Calculations on YSc2Hf3N6 (C2/m, No. 12) with PET-MAD-S 1.6 (machine-learned potential) yield a ΔHf of -2.08 eV per atom.

Calculations on C_N (site 3 of 4) in HfTi5N6 (P4/mmm, No. 123) (substituted fraction x = 1/24) with r2SCAN+rVV10 yield an average DOS within approximately ±0.4 eV of the Fermi level of 0.386 states/eV per atom.

With r2SCAN, we obtain for ZrIn2Al(100) surface (I4/mmm, No. 139) (4.1 Å slab) an E_surf of 1.34 J m-2.

Calculations on the (100) surface of MnFe7 (I4/mmm) (3.9 Å film) with PBEsol (remark: doubtful) yield an electron work function of 4.89 eV.

Calculations on La2CoSi(11-20) surface (R3m, No. 160) (10.1 Å slab) with HSE06 yield an average DOS within approximately ±0.2 eV of the Fermi level of 0.445 states/eV per atom.

With BLYP, we obtain for Ti_V in bcc V (doped with 12.5% titanium) an average DOS within approximately ±0.4 eV of the Fermi level of 1.851 states/eV per atom.

Calculations on Al substituting for Ge in Cu2ZnGeTe4 (I-4) (1 in 5) with r2SCAN yield a length of lattice vector a of 6.017 Å, a c lattice constant of 11.98 Å, an average of the 4 shortest interatomic distances from the doping site of 2.633 Å and an atomic volume change ΔΩ/Ω0 of -0.328 %.

With BEEF-vdW, we obtain for Hf_V (site 2 of 4) in V3S5 (P-1, No. 2) (substituted fraction x = 1/12) an average DOS within approximately ±0.4 eV of the Fermi level of 0.594 states/eV per atom, a spin polarization around the Fermi energy of 10.80 %, a net spin magnetization integrated over the cell of 5.772 μB and a highest spin magnetic moment among all atomic sites of 1.614 μB.

With PET-OMat-S (machine-learned potential), we obtain for Ru6NiCu2Al5 (P4mm, No. 99) a bulk modulus B0 of 190 GPa.

With HSE06, we obtain for Mg4ZnSn3(110) surface (P4/mmm, No. 123) (4.5 Å slab) (remark: doubtful) an average DOS within approximately ±0.2 eV of the Fermi level of 0.379 states/eV per atom.

Calculations on Sn_W in hP12-WB2 (P63/mmc, No. 194) (substituted fraction x = 1/16) with PBEsol yield an average DOS within approximately ±0.4 eV of the Fermi level of 0.289 states/eV per atom.

Calculations on O substituting for N (site 4 of 4) in InGa3Al2N6 (Pmm2) (16.7% O) with r2SCAN yield a calculated largest spacing between adjacent energy levels near the Fermi level of 0.969 eV and a calculated HOMO-LUMO gap of 0.000 eV.